Relaxed structures from a DFT study of C on Al's site next to Si on Al's site in Al2O3 (R-3c)

They can include metastable forms and reference structures, such as a clean host or a free molecule. Learned potentials proposed many of the starting structures, and made any amorphous part.

A periodic cell (Al74CO114Si, charge +2), relaxed in HSE06:
190
Lattice="4.7529 10.9763 -4.3267 7.1293 -9.6043 -4.3267 -11.8822 -1.372 -4.3267" pbc="T T T"
O -0.699 -1.48 -11.909
O 1.694 0.12 -11.932
O -0.907 1.383 -11.899
Al 0.008 0.01 -11.058
Al -0.003 -2.753 -10.57
Al -2.379 1.376 -10.579
Al 2.384 1.387 -10.536
O -3.994 -1.245 -9.774
O -1.651 -5.384 -9.734
O -3.84 -4.1 -9.726
O 0.915 -4.141 -9.735
O -1.645 -2.856 -9.739
O 3.093 -2.872 -9.727
O 0.74 -1.256 -9.748
O 5.478 -1.263 -9.725
O -1.445 0.01 -9.741
O 3.297 0.003 -9.725
O -4.05 1.256 -9.738
O 0.734 1.265 -9.739
O 5.484 1.259 -9.725
O -1.656 2.868 -9.736
O 3.097 2.873 -9.727
O -3.84 4.121 -9.727
O 0.902 4.144 -9.733
O -1.673 5.412 -9.729
Al -4.747 -5.476 -8.892
Al -0.007 -5.493 -8.896
Al -2.362 -1.363 -8.91
Al 2.374 -1.381 -8.882
Al 7.139 -1.371 -8.882
Al -4.766 2.742 -8.892
Al -0.005 2.755 -8.896
Al 4.747 2.751 -8.882
Al -2.444 6.808 -8.829
Al -4.766 -8.21 -8.408
Al -2.37 -4.108 -8.417
Al 2.369 -4.129 -8.401
Al -4.742 -0.005 -8.444
Al 0.008 0.005 -8.409
Al 4.753 0 -8.379
Al 9.52 -0.001 -8.401
Al -2.389 4.093 -8.408
Al 2.37 4.128 -8.401
Al -4.794 8.161 -8.338
O -5.657 -1.392 -7.727
O -3.106 -8.322 -7.559
O -5.49 -6.72 -7.571
O -0.762 -6.721 -7.557
O -3.318 -5.454 -7.558
O 1.445 -5.515 -7.582
O -0.726 -4.224 -7.574
O 4.026 -4.244 -7.581
O -3.09 -2.62 -7.581
O 1.648 -2.636 -7.577
O 6.394 -2.624 -7.559
O -0.911 -1.367 -7.574
O 3.831 -1.378 -7.577
O 8.588 -1.372 -7.577
O -3.102 -0.119 -7.575
O 1.661 -0.11 -7.559
O 6.408 -0.11 -7.577
O -0.728 1.486 -7.572
O 4.021 1.487 -7.577
O 8.792 1.491 -7.581
O -3.317 2.721 -7.571
O 6.204 2.732 -7.559
O 1.442 2.752 -7.581
O -5.5 3.969 -7.558
O -0.744 4.011 -7.572
O 4.023 4.007 -7.577
O 8.781 4.003 -7.572
O -7.862 5.599 -7.574
O -3.122 5.587 -7.559
O 1.631 5.622 -7.582
O -5.681 6.816 -7.557
O -0.951 6.894 -7.605
O -0.904 -9.579 -7.548
O -5.515 -4.18 -7.537
O -5.504 1.429 -7.537
O -3.135 8.122 -7.548
Al -4.748 -2.667 -6.829
Al -7.198 1.337 -6.829
Al -7.139 -6.855 -6.734
Al 2.382 -6.872 -6.731
Al -2.411 -6.826 -6.704
Al 0.009 -2.741 -6.736
Al 4.738 -2.75 -6.746
Al 9.499 -2.738 -6.736
Al -2.376 1.36 -6.734
Al 2.38 1.387 -6.746
Al 7.142 1.361 -6.746
Al -4.765 5.44 -6.704
Al -0.012 5.489 -6.731
Al 4.751 5.478 -6.736
Al -2.376 9.604 -6.665
Al 4.759 -5.489 -6.252
Al -2.365 -1.372 -6.262
Al -0.003 2.739 -6.252
Al -9.511 2.753 -6.262
Al 7.124 6.85 -6.262
Al 2.386 -9.619 -6.209
Al -4.783 -5.45 -6.245
Al -0.006 -5.481 -6.243
Al 2.4 -1.371 -6.238
Al 7.117 -1.353 -6.238
Al -4.771 2.699 -6.245
Al 4.742 2.723 -6.238
Al -2.393 6.859 -6.209
Al 2.386 6.861 -6.243
O 3.105 -8.129 -5.412
O 0.919 -6.873 -5.421
O 5.689 -6.86 -5.409
O -1.666 -5.582 -5.408
O 3.108 -5.614 -5.414
O 7.866 -5.596 -5.4
O -8.768 -3.966 -5.421
O 0.726 -4.008 -5.413
O 5.49 -3.982 -5.411
O -4.115 -3.934 -5.394
O 3.296 -2.78 -5.448
O -1.46 -2.739 -5.408
O -6.479 -2.485 -5.373
O -4.064 -1.495 -5.421
O 0.747 -1.485 -5.399
O -8.418 -1.379 -5.373
C -7.129 -1.372 -5.39
O 5.449 -1.402 -5.384
O -6.49 -0.253 -5.373
O -1.649 0.102 -5.4
O 3.191 0.098 -5.384
O -8.556 1.343 -5.421
O -3.851 1.332 -5.403
O 5.619 1.303 -5.384
O 0.937 1.352 -5.411
O -6.418 2.519 -5.394
O -1.655 2.619 -5.409
O 3.075 2.651 -5.448
O -4.039 4.197 -5.407
O 0.714 4.231 -5.414
O 5.471 4.212 -5.399
O -1.462 5.491 -5.412
O 3.296 5.491 -5.413
O 5.488 6.749 -5.408
O 0.718 6.756 -5.421
O 3.129 8.35 -5.408
O 0.941 9.602 -5.4
Al 4.766 -8.234 -4.569
Al -2.376 -4.108 -4.569
Al 2.378 -4.134 -4.583
Al 0.008 -0.012 -4.565
Al -2.384 4.105 -4.569
Al 2.361 4.123 -4.583
Al 4.761 8.227 -4.569
Al -4.674 -0.033 -4.502
Al -9.517 0.084 -4.502
Si 4.753 0 -4.397
Al 2.377 -6.87 -4.082
Al 0.005 -2.754 -4.09
Al 4.744 -2.751 -4.117
Al -2.349 1.372 -4.082
Al 2.375 1.383 -4.117
Al -0.008 5.492 -4.082
Al 4.743 5.489 -4.09
Al -4.671 -2.745 -4.012
Al -7.169 1.443 -4.012
O 4 -1.265 -3.4
O 4.034 1.284 -3.4
O 1.654 -2.875 -3.254
O -5.495 1.217 -3.278
O 3.814 4.121 -3.254
O 1.648 -5.388 -3.247
O -0.918 -4.12 -3.247
O 3.826 -4.114 -3.248
O -3.062 -2.841 -3.23
O -5.466 -1.289 -3.221
O -0.687 -1.261 -3.231
O -3.277 -0.01 -3.233
O 1.515 0.006 -3.21
O -0.698 1.254 -3.244
O -3.102 2.838 -3.246
O 1.654 2.86 -3.248
O -0.923 4.114 -3.245
O 1.64 5.382 -3.247
Al 2.441 -1.415 -2.502
Al -2.329 -1.359 -2.377
Al 0.01 2.749 -2.407
Al 0.048 0.006 -1.918
O 1.028 -1.33 -1.067
O -1.615 -0.109 -1.08
O 0.772 1.486 -1.076

A periodic cell (Al74CO114Si, charge +1, net moment 1 μB), relaxed in HSE06:
190
Lattice="4.7529 10.9763 -4.3267 7.1293 -9.6043 -4.3267 -11.8822 -1.372 -4.3267" pbc="T T T"
O -0.706 -1.483 -11.905
O 1.676 0.117 -11.913
O -0.91 1.38 -11.899
Al 0.006 0.006 -11.057
Al -0.003 -2.754 -10.571
Al -2.379 1.376 -10.581
Al 2.381 1.385 -10.544
O -3.994 -1.243 -9.781
O -1.652 -5.385 -9.734
O -3.84 -4.103 -9.729
O 0.913 -4.141 -9.736
O -1.648 -2.857 -9.734
O 3.092 -2.875 -9.725
O 0.733 -1.26 -9.742
O 5.481 -1.262 -9.729
O -1.449 0.008 -9.74
O 3.296 0 -9.729
O -4.049 1.259 -9.743
O 0.73 1.265 -9.735
O 5.482 1.261 -9.729
O -1.655 2.867 -9.737
O 3.093 2.875 -9.725
O -3.839 4.123 -9.732
O 0.904 4.142 -9.736
O -1.665 5.409 -9.732
Al -4.746 -5.479 -8.893
Al -0.009 -5.503 -8.896
Al -2.371 -1.365 -8.904
Al 2.374 -1.38 -8.887
Al 7.137 -1.37 -8.887
Al -4.765 2.745 -8.893
Al 4.747 2.749 -8.887
Al -0.005 2.756 -8.897
Al -2.413 6.838 -8.846
Al -4.758 -8.216 -8.411
Al -2.38 -4.101 -8.407
Al 2.367 -4.127 -8.406
Al -4.744 0.001 -8.449
Al 0.003 0.003 -8.409
Al 4.753 0 -8.403
Al 9.519 -0.003 -8.406
Al -2.388 4.104 -8.411
Al 2.372 4.129 -8.406
Al -4.772 8.189 -8.363
O -5.662 -1.379 -7.743
O -3.109 -8.328 -7.564
O -5.488 -6.726 -7.575
O -0.752 -6.733 -7.562
O -3.314 -5.46 -7.56
O 1.445 -5.508 -7.578
O -0.73 -4.224 -7.57
O 4.025 -4.243 -7.582
O -3.118 -2.617 -7.573
O 1.644 -2.635 -7.577
O 6.396 -2.626 -7.562
O -0.919 -1.37 -7.574
O 3.83 -1.378 -7.583
O 8.589 -1.375 -7.577
O -3.105 -0.113 -7.58
O 1.657 -0.111 -7.562
O 6.407 -0.11 -7.583
O -0.73 1.485 -7.572
O 4.021 1.487 -7.583
O 8.791 1.491 -7.582
O -3.314 2.727 -7.575
O 6.205 2.736 -7.562
O 1.442 2.751 -7.582
O -5.497 3.976 -7.561
O -0.741 4.01 -7.572
O 4.025 4.01 -7.577
O 8.781 4.005 -7.572
O -7.859 5.596 -7.57
O -3.116 5.588 -7.564
O 1.637 5.618 -7.578
O -5.675 6.831 -7.563
O -0.94 6.881 -7.586
O -0.925 -9.566 -7.528
O -5.512 -4.189 -7.548
O -5.499 1.437 -7.548
O -3.136 8.098 -7.528
Al -4.816 -2.651 -6.791
Al -7.18 1.271 -6.791
Al -7.136 -6.852 -6.734
Al 2.379 -6.869 -6.73
Al -2.404 -6.837 -6.714
Al 0.003 -2.74 -6.731
Al 4.739 -2.746 -6.75
Al 9.5 -2.744 -6.731
Al -2.381 1.362 -6.734
Al 2.381 1.385 -6.75
Al 7.138 1.361 -6.75
Al -4.76 5.452 -6.714
Al -0.009 5.49 -6.73
Al 4.755 5.482 -6.731
Al -2.377 9.604 -6.711
Al 4.758 -5.489 -6.254
Al -2.384 -1.377 -6.261
Al -9.498 2.74 -6.261
Al -0.003 2.739 -6.254
Al 7.128 6.868 -6.261
Al 2.386 -9.615 -6.217
Al -0.007 -5.481 -6.244
Al -4.775 -5.449 -6.249
Al 2.399 -1.372 -6.242
Al 7.118 -1.353 -6.242
Al -4.776 2.705 -6.249
Al 4.742 2.724 -6.242
Al -2.391 6.857 -6.217
Al 2.386 6.862 -6.244
O 3.297 -2.78 -5.455
O 3.073 2.65 -5.455
O 3.106 -8.125 -5.408
O 0.919 -6.866 -5.415
O 5.687 -6.861 -5.41
O -1.666 -5.581 -5.409
O 3.108 -5.61 -5.413
O 7.867 -5.598 -5.405
O -8.757 -3.974 -5.419
O 0.726 -4.005 -5.407
O 5.491 -3.984 -5.416
O -4.109 -3.943 -5.392
O -1.461 -2.737 -5.407
O -6.404 -2.53 -5.367
O -4.063 -1.481 -5.419
O 0.744 -1.484 -5.403
O -8.495 -1.422 -5.367
O 5.452 -1.405 -5.395
O -6.49 -0.165 -5.367
O -1.652 0.102 -5.405
O 3.186 0.097 -5.395
O -8.569 1.338 -5.419
O -3.852 1.342 -5.405
O 5.62 1.308 -5.395
O 0.933 1.352 -5.416
O -6.414 2.529 -5.392
O -1.656 2.621 -5.41
O -4.039 4.2 -5.409
O 0.717 4.229 -5.413
O 5.473 4.214 -5.403
O -1.461 5.488 -5.408
O 3.298 5.489 -5.407
O 5.489 6.75 -5.407
O 0.724 6.753 -5.415
O 3.129 8.349 -5.409
O 0.943 9.603 -5.398
C -7.13 -1.372 -5.143
Al 4.765 -8.235 -4.57
Al -2.385 -4.101 -4.569
Al 2.38 -4.125 -4.577
Al 0.005 -0.011 -4.567
Al -2.385 4.106 -4.57
Al 2.367 4.117 -4.577
Al 4.77 8.231 -4.569
Al -9.507 0.042 -4.519
Al -4.716 -0.02 -4.519
Si 4.753 0 -4.391
Al 2.377 -6.865 -4.082
Al 4.749 -2.753 -4.122
Al 0.015 -2.749 -4.081
Al -2.36 1.368 -4.085
Al 2.371 1.379 -4.122
Al -0.005 5.489 -4.082
Al 4.741 5.477 -4.081
Al -4.707 -2.739 -4.036
Al -7.157 1.409 -4.036
O 4.013 -1.268 -3.416
O 4.025 1.274 -3.416
O 3.831 -4.115 -3.253
O -5.49 1.233 -3.259
O 1.65 2.855 -3.253
O 1.65 -5.38 -3.247
O -0.917 -4.116 -3.244
O 1.669 -2.852 -3.246
O -3.079 -2.843 -3.236
O -5.446 -1.277 -3.201
O -0.695 -1.26 -3.234
O -3.282 -0.004 -3.237
O 1.504 0.007 -3.221
O -0.705 1.255 -3.248
O -3.102 2.841 -3.246
O -0.922 4.113 -3.245
O 3.825 4.096 -3.246
O 1.645 5.377 -3.247
Al 2.489 -1.365 -2.465
Al -2.342 -1.361 -2.387
Al 0.01 2.745 -2.408
Al 0.045 -0.001 -1.923
O 1.016 -1.331 -1.065
O -1.618 -0.11 -1.082
O 0.764 1.481 -1.078

A periodic cell (Al74CO114Si), relaxed in HSE06:
190
Lattice="4.7529 10.9763 -4.3267 7.1293 -9.6043 -4.3267 -11.8822 -1.372 -4.3267" pbc="T T T"
O -0.712 -1.485 -11.898
O 1.661 0.12 -11.901
O -0.917 1.381 -11.895
Al 0.004 0.007 -11.052
Al -0.005 -2.755 -10.57
Al -2.385 1.375 -10.579
Al 2.385 1.384 -10.526
O -3.999 -1.243 -9.785
O -1.657 -5.382 -9.731
O -3.844 -4.1 -9.728
O 0.908 -4.142 -9.735
O -1.652 -2.856 -9.73
O 3.085 -2.895 -9.709
O 0.726 -1.263 -9.736
O 5.496 -1.272 -9.749
O -1.454 0.008 -9.737
O 3.279 -0.008 -9.749
O -4.052 1.259 -9.741
O 0.723 1.266 -9.727
O 5.482 1.28 -9.749
O -1.657 2.863 -9.734
O 3.079 2.891 -9.709
O -3.841 4.119 -9.735
O 0.898 4.148 -9.73
O -1.665 5.401 -9.729
Al -4.747 -5.476 -8.891
Al -0.014 -5.499 -8.892
Al -2.379 -1.366 -8.901
Al 2.38 -1.374 -8.898
Al 7.129 -1.367 -8.898
Al -4.767 2.744 -8.891
Al 4.748 2.742 -8.898
Al -0.004 2.758 -8.894
Al -2.412 6.832 -8.838
Al -4.747 0.003 -8.45
Al 4.752 0 -8.52
Al -4.766 -8.212 -8.408
Al -2.388 -4.094 -8.4
Al 2.365 -4.124 -8.403
Al 0.001 0.002 -8.407
Al 9.517 -0.005 -8.403
Al -2.388 4.095 -8.408
Al 2.374 4.129 -8.403
Al -4.781 8.197 -8.373
O -5.666 -1.372 -7.743
O -3.142 -8.313 -7.559
O -5.494 -6.721 -7.575
O -0.752 -6.722 -7.564
O -3.317 -5.459 -7.56
O 1.446 -5.501 -7.572
O -0.734 -4.217 -7.567
O 4.026 -4.241 -7.578
O -3.13 -2.614 -7.569
O 1.64 -2.634 -7.574
O 6.398 -2.63 -7.559
O -0.923 -1.37 -7.572
O 3.832 -1.372 -7.601
O 8.589 -1.378 -7.574
O -3.106 -0.111 -7.583
O 1.652 -0.11 -7.559
O 6.401 -0.111 -7.601
O -0.732 1.484 -7.568
O 4.024 1.483 -7.601
O 8.789 1.492 -7.578
O -3.316 2.719 -7.575
O 1.442 2.75 -7.578
O 6.207 2.74 -7.559
O -5.497 3.973 -7.56
O -0.738 4.004 -7.569
O 4.028 4.012 -7.574
O 8.78 4.008 -7.568
O -7.864 5.59 -7.567
O -3.113 5.552 -7.559
O 1.641 5.614 -7.572
O -5.686 6.826 -7.564
O -0.936 6.867 -7.574
O -0.988 -9.46 -7.485
O -5.515 -4.185 -7.541
O -5.502 1.433 -7.541
O -3.197 7.991 -7.485
Al -2.377 9.604 -7.055
Al 4.737 -2.733 -6.758
Al -4.851 -2.635 -6.762
Al -7.176 1.233 -6.762
Al 2.394 1.38 -6.758
Al 7.127 1.353 -6.758
Al 2.38 -6.868 -6.726
Al -7.138 -6.85 -6.73
Al -2.407 -6.841 -6.714
Al 0.003 -2.736 -6.726
Al 9.496 -2.745 -6.726
Al -2.382 1.36 -6.73
Al -4.756 5.453 -6.714
Al -0.009 5.489 -6.726
Al 4.758 5.481 -6.726
Al 4.758 -5.483 -6.253
Al -2.388 -1.38 -6.261
Al 2.402 -1.369 -6.253
Al 7.113 -1.351 -6.253
Al -9.494 2.738 -6.261
Al 0.001 2.736 -6.253
Al 4.742 2.72 -6.253
Al 7.128 6.873 -6.261
Al 2.382 -9.618 -6.199
Al -0.008 -5.479 -6.244
Al -4.776 -5.444 -6.246
Al -4.78 2.703 -6.246
Al -2.392 6.862 -6.199
Al 2.388 6.862 -6.244
O 3.299 -2.776 -5.458
O 3.075 2.647 -5.458
O 3.11 -8.12 -5.4
O 0.919 -6.858 -5.41
O 5.684 -6.858 -5.407
O -1.666 -5.576 -5.408
O 3.109 -5.605 -5.41
O 7.863 -5.593 -5.409
O -8.757 -3.986 -5.423
O 0.728 -4.002 -5.404
O 5.492 -3.98 -5.415
O -4.095 -3.95 -5.388
O -1.457 -2.735 -5.404
O -4.053 -1.474 -5.423
O 0.747 -1.482 -5.401
O 5.452 -1.404 -5.397
O -1.647 0.103 -5.409
O 3.187 0.096 -5.397
O -8.58 1.344 -5.423
O -3.846 1.346 -5.403
O 0.935 1.35 -5.415
O 5.618 1.308 -5.397
O -6.415 2.545 -5.388
O -1.652 2.622 -5.407
O -4.042 4.193 -5.403
O 0.72 4.225 -5.41
O 5.472 4.21 -5.401
O -1.459 5.482 -5.4
O 3.299 5.486 -5.404
O 0.73 6.749 -5.41
O 5.489 6.745 -5.404
O 3.133 8.346 -5.408
O 0.963 9.608 -5.382
O -6.369 -2.548 -5.301
O -8.529 -1.443 -5.301
O -6.491 -0.125 -5.301
C -7.13 -1.372 -4.825
Al 4.766 -8.236 -4.567
Al -2.38 -4.099 -4.565
Al 2.382 -4.118 -4.574
Al 0.007 -0.011 -4.565
Al -2.387 4.106 -4.567
Al 2.371 4.112 -4.574
Al 4.768 8.226 -4.565
Al -9.514 0.045 -4.511
Al -4.711 -0.016 -4.511
Si 4.752 0 -4.389
Al 2.376 -6.863 -4.08
Al 4.751 -2.751 -4.123
Al 0.024 -2.746 -4.074
Al -2.353 1.373 -4.082
Al 2.37 1.376 -4.123
Al -0.003 5.489 -4.08
Al 4.739 5.468 -4.074
Al -4.709 -2.75 -4.047
Al -7.146 1.413 -4.047
O 4.02 -1.268 -3.416
O 4.02 1.268 -3.416
O 3.833 -4.115 -3.257
O 1.649 2.854 -3.257
O 1.651 -5.377 -3.245
O -0.91 -4.117 -3.241
O -3.07 -2.849 -3.237
O 1.677 -2.843 -3.242
O -5.323 -1.275 -3.158
O -0.693 -1.259 -3.233
O -3.252 0.017 -3.232
O 1.509 0.008 -3.214
O -5.48 1.245 -3.247
O -0.698 1.258 -3.249
O -3.099 2.847 -3.242
O -0.92 4.113 -3.242
O 3.828 4.085 -3.242
O 1.647 5.374 -3.245
Al -2.345 -1.356 -2.388
Al 2.519 -1.343 -2.435
Al 0.012 2.746 -2.403
Al 0.049 -0.002 -1.92
O 1.003 -1.339 -1.061
O -1.611 -0.108 -1.077
O 0.756 1.485 -1.076

A periodic cell (Al74CO114Si, charge +2), relaxed in DD-r2SCAN (32.2% exact exchange):
190
Lattice="4.7188 10.8976 -4.2966 7.0782 -9.5354 -4.2966 -11.797 -1.3622 -4.2966" pbc="T T T"
O -0.695 -1.469 -11.827
O 1.68 0.118 -11.849
O -0.9 1.372 -11.817
Al 0.007 0.009 -10.981
Al -0.004 -2.734 -10.497
Al -2.362 1.366 -10.506
Al 2.366 1.377 -10.465
O -1.64 -5.346 -9.667
O -3.814 -4.071 -9.658
O 0.907 -4.111 -9.667
O -1.634 -2.835 -9.671
O 3.07 -2.85 -9.661
O 5.439 -1.254 -9.658
O -3.967 -1.237 -9.705
O 0.734 -1.248 -9.68
O -1.437 0.01 -9.673
O 3.272 0.003 -9.658
O -4.021 1.248 -9.671
O 0.728 1.256 -9.672
O 5.444 1.251 -9.658
O -1.645 2.846 -9.668
O 3.074 2.852 -9.661
O -3.813 4.092 -9.659
O 0.894 4.113 -9.666
O -1.661 5.374 -9.662
Al -0.008 -5.454 -8.833
Al -4.714 -5.437 -8.83
Al -2.346 -1.354 -8.847
Al 2.356 -1.371 -8.819
Al 7.087 -1.36 -8.819
Al -4.733 2.723 -8.83
Al -0.006 2.735 -8.833
Al 4.712 2.731 -8.819
Al -2.425 6.76 -8.769
Al -4.732 -8.151 -8.351
Al -2.354 -4.078 -8.359
Al -4.708 -0.004 -8.386
Al 0.007 0.004 -8.351
Al -2.373 4.064 -8.351
Al 2.352 -4.099 -8.344
Al 4.718 0 -8.322
Al 9.451 -0.001 -8.344
Al 2.352 4.098 -8.344
Al -4.76 8.103 -8.282
O -5.618 -1.382 -7.672
O -0.943 6.845 -7.552
O -0.897 -9.512 -7.499
O -3.084 -8.263 -7.508
O -5.452 -6.673 -7.519
O -0.757 -6.674 -7.505
O 1.435 -5.476 -7.53
O -3.294 -5.415 -7.505
O -5.477 -4.15 -7.486
O -0.722 -4.193 -7.521
O 3.995 -4.212 -7.528
O -3.07 -2.602 -7.527
O 1.635 -2.618 -7.525
O 6.347 -2.605 -7.507
O -0.905 -1.358 -7.521
O 3.804 -1.368 -7.524
O 8.527 -1.362 -7.525
O -3.081 -0.117 -7.522
O 1.648 -0.109 -7.507
O 6.36 -0.108 -7.524
O -5.465 1.419 -7.486
O -0.724 1.474 -7.52
O 3.991 1.476 -7.524
O 8.728 1.48 -7.528
O -3.293 2.702 -7.519
O 1.432 2.732 -7.528
O 6.16 2.713 -7.507
O -5.462 3.941 -7.505
O -0.739 3.983 -7.52
O 3.993 3.979 -7.525
O 8.716 3.975 -7.52
O -3.1 5.547 -7.508
O -7.806 5.558 -7.521
O 1.618 5.581 -7.53
O -5.64 6.768 -7.505
O -3.111 8.066 -7.499
Al -4.717 -2.649 -6.778
Al -7.145 1.326 -6.778
Al -7.088 -6.806 -6.687
Al -2.394 -6.778 -6.657
Al 2.363 -6.822 -6.684
Al 0.008 -2.721 -6.689
Al 4.704 -2.73 -6.698
Al 9.43 -2.719 -6.689
Al -2.36 1.351 -6.687
Al 2.362 1.377 -6.698
Al 7.089 1.352 -6.698
Al -4.731 5.402 -6.657
Al 4.717 5.439 -6.689
Al -0.012 5.45 -6.684
Al -2.36 9.535 -6.618
Al 2.368 -9.549 -6.168
Al -4.748 -5.412 -6.202
Al -0.007 -5.442 -6.2
Al 4.723 -5.449 -6.209
Al -2.35 -1.362 -6.219
Al 2.382 -1.361 -6.197
Al 7.065 -1.343 -6.197
Al -9.443 2.733 -6.219
Al -4.737 2.681 -6.202
Al -0.003 2.72 -6.209
Al 4.708 2.704 -6.197
Al -2.376 6.809 -6.168
Al 2.368 6.812 -6.2
Al 7.073 6.802 -6.219
O 3.083 -8.071 -5.375
O 0.911 -6.823 -5.383
O 5.646 -6.811 -5.372
O 3.085 -5.573 -5.377
O 7.809 -5.555 -5.362
O -1.655 -5.542 -5.371
O 0.72 -3.98 -5.375
O 5.45 -3.953 -5.374
O -8.704 -3.937 -5.383
O -4.086 -3.907 -5.356
O 3.271 -2.758 -5.408
O -1.451 -2.719 -5.37
O -4.036 -1.482 -5.383
O 0.741 -1.473 -5.362
C -7.079 -1.362 -5.36
O -1.638 0.101 -5.362
O -8.496 1.332 -5.383
O -3.825 1.324 -5.366
O 0.929 1.342 -5.374
O -6.372 2.501 -5.356
O -1.644 2.601 -5.372
O 3.053 2.632 -5.408
O -4.01 4.167 -5.369
O 0.709 4.2 -5.377
O 5.431 4.181 -5.362
O -1.453 5.452 -5.375
O 3.271 5.452 -5.375
O 0.713 6.709 -5.383
O 5.449 6.702 -5.37
O 3.106 8.29 -5.371
O 0.932 9.533 -5.364
O -6.431 -2.469 -5.341
O -8.361 -1.37 -5.341
O 5.409 -1.391 -5.347
O -6.445 -0.248 -5.341
O 3.169 0.097 -5.347
O 5.577 1.293 -5.347
Al 2.36 -4.103 -4.55
Al 2.344 4.094 -4.55
Al 4.73 -8.174 -4.537
Al -2.36 -4.078 -4.537
Al -4.643 -0.031 -4.472
Al 0.007 -0.011 -4.533
Al -9.45 0.081 -4.472
Al -2.367 4.076 -4.537
Al 4.726 8.169 -4.537
Si 4.718 0 -4.368
Al 2.359 -6.82 -4.055
Al 0.004 -2.734 -4.062
Al 4.709 -2.732 -4.089
Al -2.334 1.362 -4.054
Al 2.357 1.373 -4.089
Al 4.708 5.449 -4.062
Al -0.009 5.453 -4.055
Al -4.638 -2.725 -3.986
Al -7.119 1.432 -3.986
O 3.971 -1.256 -3.375
O 4.005 1.275 -3.375
O -5.457 1.209 -3.256
O 1.635 -5.35 -3.225
O -0.911 -4.09 -3.225
O 3.798 -4.085 -3.226
O 1.641 -2.852 -3.231
O -3.042 -2.819 -3.208
O -5.431 -1.279 -3.202
O -0.683 -1.252 -3.208
O -3.255 -0.01 -3.211
O 1.503 0.007 -3.19
O -0.695 1.246 -3.222
O -3.081 2.817 -3.223
O 1.641 2.839 -3.226
O -0.916 4.085 -3.223
O 3.787 4.091 -3.231
O 1.627 5.344 -3.225
Al 2.423 -1.402 -2.482
Al -2.314 -1.35 -2.361
Al 0.009 2.73 -2.39
Al 0.046 0.006 -1.906
O 1.019 -1.32 -1.059
O -1.604 -0.108 -1.073
O 0.765 1.475 -1.069
